We ran rev-vdW-DF2//r2SCAN+rVV10 on the reaction N-H* + Hf(NEtMe)4 → N-Hf(NEtMe)3* + HNEtMe (first ligand exchange) on β-Si3N4(0001) surface with 6.0 NH2/nm² and 6.0 NH/nm² (in-plane supercell area 1.50 nm²) (remark: r2SCAN+rVV10 missed its lab check on barriers) and found that its activation barrier (from the adsorbed state) is 0.97 eV, its transition-state energy (relative to the separated reactants) is 0.14 eV and its reverse barrier (from the adsorbed products) is 0.34 eV.